cubic AlCo3 (Fm-3m) by r2SCAN meta-GGA => magnetization M 1.22 μB/atom